First-principles data

At the r²SCAN+rVV10 level, BaAs (P-62m) shows a Ba c-axis RMS displacement at 298 K of 0.111 Å, an rms displacement of Ba perpendicular to c at 298 K of 0.108 Å, an As c-axis RMS displacement at 298 K of 0.106 Å and an rms displacement of As perpendicular to c at 298 K of 0.119 Å.

According to r²SCAN + spin-orbit coupling, electrons in ScGaAl2O6 (C2/c) has a (S²σ/τ)_max at room temperature subject to abs(S) ≥ 100 μV/K of 2.9 ×10¹⁰ W/(m K² s).